Simulation summary

GaN(10-10) with one NH2 on each top Ga and one H on each top N, after adsorption of 6.1 HCl per nm², 0.99 nm² cell
functional: r²SCAN+rVV10
mean Bader charge of lifted surface N bonded to 1 H from the added atoms, before modification: -1.31 e
Bader charge after modification (mean), lifted surface N bonded to 1 added H: -1.14 e

initially clean anatase TiO2(001) after substitution of 7.0 O atoms per nm², each by 2 Cl, 1.28 nm² cell
functional: r²SCAN+rVV10
remark: a rebuilt layer, which a real surface needn't reach; the starting surface has a lower form
mean Bader charge of lifted surface Ti bonded to 3 Cl from the added atoms, before modification: 2.29 e
Bader charge after modification (mean), lifted surface Ti bonded to 3 added Cl: 2.10 e
mean intact Ti–O back-bond length prior to modification for a raised surface Ti atom that binds 3 added Cl: 2.194 Å
average post-modification Ti–O bond distance over the unbroken backbonds of lifted surface Ti coordinated to 3 added Cl: 1.784 Å

TiO2-terminated tetragonal SrTiO3(001), initially bare, with 5.0 O per nm² each replaced by 2 F, 1.21 nm² cell
functional: r²SCAN+rVV10
remark: a rebuilt layer, which a real surface needn't reach; the slab may be too thin
mean net atomic charge (Bader) before modification, surface Ti that gains 3 added F neighbours: 2.29 e
q_Ti from Bader analysis, averaged over surface Ti with 3 bonded added F, after modification: 2.36 e
mean Ti–O back-bond length before modification, for back bonds that stay intact, surface Ti bonded to 3 of the added F: 1.916 Å
mean Ti–O back-bond length after modification, intact back bonds of surface Ti bonded to 3 added F: 1.853 Å

F/Ag(111) with 13.9 F atoms nm⁻² adsorbed on the originally clean surface, 0.86 nm² cell
functional: r²SCAN+rVV10
remark: a rebuilt layer, which a real surface needn't reach
mean net atomic charge (Bader) before modification, surface Ag that gains 1 added F neighbours: 0.01 e
q_Ag from Bader analysis, averaged over surface Ag with 1 bonded added F, after modification: 0.22 e
mean interatomic distance, prior to modification, along the Ag–Ag back bonds that stay intact, for surface Ag binding 1 added F: 2.880 Å
mean bond distance from surface Ag carrying 1 added F to its back-bonded Ag neighbours, intact bonds, after modification: 2.913 Å

Si(111), with one H on each top Si atom, after adsorbing 2.6 HCl per nm², 1.15 nm² cell
functional: r²SCAN+rVV10
remark: a rebuilt layer, which a real surface needn't reach
mean Bader charge of lifted surface Si bonded to 3 Cl from the added atoms, before modification: -0.01 e
average length of the intact Si–Si back bonds before surface modification, for a lifted surface Si that binds 3 added Cl: 2.346 Å
average length of the intact Si–Si back bonds after surface modification, for a lifted surface Si bonded to 3 added Cl: 2.338 Å